First-principles data

wurtzite AlN, Hf$_\text{Al}$-Hf$_\text{Al}$, q = 0, S = 1, approx. Cs point group; r2SCAN on HSE06 geometries (remark: the ground state is unsure); net spin magnetization summed over all Al sites: 0.34 electrons; net spin magnetization summed over all Hf sites: 1.09 electrons; net spin magnetization summed over all N sites: 0.58 electrons
sapphire (Al$_{2}$O$_{3}$), Y$_\text{Al}$-H$_\text{i}$, defect charge 0, electron spin 1/2, point symmetry ~C1; HSE06 (remark: this charge is never the stable one); net spin magnetization summed over all Al sites: 0.02 electrons; net spin magnetization summed over all H sites: 0.66 electrons; net spin magnetization summed over all O sites: 0.32 electrons; net spin magnetization summed over all Y sites: 0.00 electrons